{"formula": "a-In-Zn-O (cation ratio In:Zn = 1:5)", "case": "O atom (bonded to 4 Zn at 1.94 to 2.02 Å) (the lower in coupling of 2 such), quenched, defect-free, sample ID 4", "xc": "HSE06 on r²SCAN geometries", "remark": "such values missed their lab check; a learned potential made the glass", "¹⁷O C_Q [MHz]": -1.57}
{"formula": "InGaZnO4 in the amorphous state", "case": "O atom (bonded to 2 In and 1 Ga; 3.84 Å from the defect) at interstitial H (charge +1; as a hydroxyl; nearest metals Ga at 2.6 Å, In at 2.7 Å, In at 2.7 Å, Ga at 3.0 Å and Zn at 3.4 Å)", "xc": "LAK on r²SCAN geometries", "remark": "such values missed their lab check; a learned potential made the glass; includes a lasting rearrangement of the glass", "¹⁷O C_Q [MHz]": 4.71}
{"formula": "amorphous In-Ga oxide (In:Ga = 1:2)", "case": "O atom (bonded to 1 In and 2 Ga; 3.94 Å from the defect) at an O vacancy holding two H (charge 0; as two H on metals; the missing O was bonded to 1 In and 2 Ga; nearest metals Ga at 2.0 Å, Ga at 2.2 Å, In at 2.3 Å, Ga at 2.8 Å and Ga at 3.5 Å)", "xc": "HSE06 on r²SCAN geometries", "remark": "such values missed their lab check; a learned potential made the glass", "¹⁷O C_Q [MHz]": 4.50}
{"formula": "a-In-Zn-O (cation ratio In:Zn = 2:1)", "case": "O atom (bonded to 2 In and 2 Zn; 2.92 Å from the defect) at an O vacancy (charge +2; the missing O was bonded to 4 In; nearest metals In at 2.4 Å, In at 2.4 Å, In at 2.7 Å, In at 2.9 Å and Zn at 3.6 Å)", "xc": "DFT (r2SCAN)", "remark": "such values missed their lab check; a learned potential made the glass", "¹⁷O C_Q [MHz]": 4.10, "electric-field-gradient (EFG) asymmetry η": 0.28}
{"formula": "a-Ga-Zn-O (cation ratio Ga:Zn = 5:1)", "case": "O atom (bonded to 2 Ga and 1 Zn; 3.75 Å from the defect) at an O vacancy holding one H (charge -1; as H on metal; the missing O was bonded to 3 Ga; nearest metals Ga at 1.8 Å, Ga at 1.8 Å, Ga at 2.5 Å, Ga at 3.4 Å and Ga at 3.7 Å)", "xc": "HSE06 on r²SCAN geometries", "remark": "such values missed their lab check; a learned potential made the glass; metals trap two of the electrons", "¹⁷O C_Q [MHz]": 4.81}
{"formula": "a-In-Zn-O (cation ratio In:Zn = 5:1)", "case": "O atom (bonded to 4 In; 2.70 Å from the defect) at interstitial H (charge -1; as H on metal; nearest metals In at 1.8 Å, In at 2.2 Å, In at 2.8 Å, In at 3.0 Å and In at 3.3 Å)", "xc": "DFT (r2SCAN)", "remark": "such values missed their lab check; a learned potential made the glass; the structure isn't a minimum in HSE06; usually not the lowest form at this charge", "¹⁷O C_Q [MHz]": 1.81, "electric-field-gradient (EFG) asymmetry η": 0.26}
{"formula": "amorphous indium gallium zinc oxide with an atomic ratio of In:Ga:Zn = 2:1:2", "case": "O atom (bonded to 1 Ga and 3 Zn at 1.91 to 2.08 Å), quenched, defect-free, sample ID 7", "xc": "HSE06 on r²SCAN geometries", "remark": "such values missed their lab check; a learned potential made the glass", "¹⁷O C_Q [MHz]": -2.58}
{"formula": "amorphous indium gallium zinc oxide with an atomic ratio of In:Ga:Zn = 3:2:1", "case": "O atom (bonded to 1 In, 1 Ga and 1 Zn; 2.78 Å from the defect) at interstitial H (charge -1; as H on metal; nearest metals Zn at 1.7 Å, In at 1.8 Å, In at 2.6 Å, In at 3.3 Å and Ga at 3.7 Å)", "xc": "LAK on r²SCAN geometries", "remark": "such values missed their lab check; a learned potential made the glass; usually not the lowest form at this charge", "¹⁷O C_Q [MHz]": 4.14}